Simulation summary

Within r²SCAN+D3(BJ), ordered InTe0.25S0.25Se0.5 (#8) (remark: doubtful: it includes the strain energy of another functional's geometry) is found to have a mixing energy relative to In2TeSe and In2SSe in the Cm structure of 10.93 meV per atom.